Simulation summary

With r²SCAN, we obtain for a C dopant on a Si site (CSi) in α-Si$_3$N$_4$ (on the 6c site with 4 N neighbours at a mean 1.74 Å) a shortest C–N bond length, q = 0 of 1.50 Å, a Δr(C) from the lattice site, q = 0 of 0.08 Å, a shortest C–N bond length, q = -1 of 1.43 Å, a Δr(C) from the lattice site, q = -1 of 0.54 Å, a shortest C–N bond length, q = -2 of 1.47 Å and a Δr(C) from the lattice site, q = -2 of 1.07 Å.
With DD-RSH-CAM, we obtain for C on Al's site in YAl3N4 in Cm (an ordered alloy, on the 2a site with 4 N neighbours at a mean 1.96 Å) a shortest C–N bond length, q = +1 of 1.35 Å, a Δr(C) from the lattice site, q = +1 of 0.87 Å, a shortest C–N bond length, q = -1 of 1.36 Å and a Δr(C) from the lattice site, q = -1 of 1.19 Å.
Calculations on a C dopant on an Al site (CAl) in Al$_7$BN$_8$ in Cm (an ordered alloy, on the 4b site with 4 N neighbours at a mean 1.90 Å) with DD-RSH-CAM yield a shortest C–N bond length, q = +1 of 1.33 Å, a Δr(C) from the lattice site, q = +1 of 0.39 Å, a shortest C–N bond length, q = -1 of 1.51 Å and a Δr(C) from the lattice site, q = -1 of 0.92 Å.